{"compound": "the reaction O3* → O2* + O* on Ru(10-15)", "method": "optB88-vdW//rev-vdW-DF2", "remark": "the same calculation in rev-vdW-DF2 missed its lab check; it probably has a faster way to split; no saddle, as the path falls straight to the products; further bonds break past the saddle", "activation energy along the proposed path, from the adsorbed reactant [eV]": 0.18, "highest energy on the proposed pathway, relative to the vapour-phase reactant [eV]": -3.90}
{"compound": "dissociation of adsorbed MoO(N(CH3)2) into adsorbed MoO and adsorbed N(CH3)2 on Mo(110)", "method": "r2SCAN+rVV10//rev-vdW-DF2", "remark": "the same calculation in rev-vdW-DF2 missed its lab check; no saddle, as the path falls straight to the products", "activation energy along the proposed path, from the adsorbed reactant [eV]": 0.51}